Calculated properties

- cubic FeCo7 (Fm-3m, #225): revTPSS maximum local magnetic moment 2.59 μB, μ_0M_s 1.96 T, magnitude of the spin polarization at the Fermi level 66 %, E(lowest non-FM order) − E(FM) 115 meV per magnetic atom
- monoclinic GaV3O9 (C2/m, #12): a learned potential, harmonic, on a structure that the potential relaxed and DFT didn't lowest Γ-point optical phonon frequency from a machine-learned potential (negative if imaginary) 61 cm⁻¹, ω_max(Γ) (MLIP, no LO-TO splitting) 1065 cm⁻¹, lowest vibrational wavenumber among modes that double the unit cell (machine-learned force field, negative when imaginary) 32 cm⁻¹, largest imaginary phonon frequency from a machine-learning potential (given as negative, 0 if none) 0 cm⁻¹, phonon ω_max (MLIP) 1065 cm⁻¹, average phonon frequency from a machine-learning interatomic potential 414 cm⁻¹